First-principles data

Be-substituted 3C-SiC (F-43m) at a doping level of 1.5×10²¹ atoms/cm³ (3.12% of Si lattice positions), periodic array of neutral dopants, at the undoped r2SCAN lattice, site symmetry 3m, no spin-orbit coupling by LAK on r2SCAN geometries (remark: not checked against measurements; another form is close in energy, and other methods may prefer it) → shift on doping of the fourth-lowest level into which the valence band edge splits (minority spin) 1.061 eV, spectral weight of the fourth-lowest level into which the valence band edge splits (minority spin) 10 %